Calculated properties

When Ti2V2Mo6ZnGe3C8 in Aem2 is calculated with DFT-r2SCAN, the V/N is 11.7 Å^3/atom.
We ran DFT-r2SCAN on Co8Rh in I4/mmm and found that its E_f is 0.01 eV per atom.
We ran DFT-r2SCAN on Ti3Re2NiCu3 in I4mm and found that its V/N is 13.6 Å^3/atom.
We ran DFT-r2SCAN on RbLa3Hf4Sb2Te2O24 in P-3 and found that its bulk modulus K is 89 GPa.
We ran DFT-r2SCAN on Li2CdSiS4 in C2 and found that its V/N is 21.0 Å^3/atom.
When copper(II) chromate in Cmcm is calculated with r²SCAN+U, the E_f is -1.36 eV per atom.
When the (10-11) Li3Ti3Ta5Ir8Si8 surface in R3m is calculated with DFT-r2SCAN (remark: may be polar), the surface energy σ is 2.02 J m-2.
We ran DFT-r2SCAN on a neutral selenium-site vacancy (V_Se) in Fr3WAsSe3 in Pnma (Se-rich) and found that its formation energy E_f is 3.37 eV.
We ran DFT-r2SCAN on Y4PtS2 in Cmcm and found that its V/N is 23.8 Å^3/atom.
We ran DFT-HSE06 on Ga2GeO5 in Pnma and found that its computed Eg^dir is 4.43 eV.
We ran DFT-r2SCAN on Zn3TeSe2 in P3m1 and found that its E_f is -0.73 eV per atom.
We ran r²SCAN+rVV10 on Li7Be4Mo9Si14N36 in Cm and found that its ρ is 4.60 g/cm³, its formation energy ΔEcp relative to the most competing phases is 1 meV per atom, its crystal binding energy relative to isolated atoms is 5.77 eV per atom and its DOS at EF is 0.05 per eV per atom.
When 1T-germanium diiodide is calculated with r²SCAN+rVV10, the bulk modulus K is 18 GPa.
When Na3MoO4(OH) in Pnma is calculated with DFT-HSE06, the net magnetization is 0.00 μB per atom.
We ran DFT-PBEsol on TaSn2 in Fddd and found that its ρ is 10.60 g/cm³, its formation energy ΔEcp relative to the most competing phases is -41 meV per atom and its DOS at EF is 0.54 per eV per atom.
When KMoO2 in R-3m is calculated with r²SCANh, the computed bandgap is 2.81 eV.